With hybrid DFT (HSE06), we obtain for Ta2WO8 (Cmm2) a computed E_g of 3.24 eV.

Calculations on Ca4Ta6O19 (I23) with hybrid DFT (HSE06) yield a computed E_g of 4.32 eV.

Calculations on CaRe2O8 (P-3m1) with DFT (r2SCAN) yield a computed E_g of 4.63 eV.

Calculations on GaMo7Si15AsO48 (P1) with r2SCAN+U yield a computed E_g of 1.35 eV.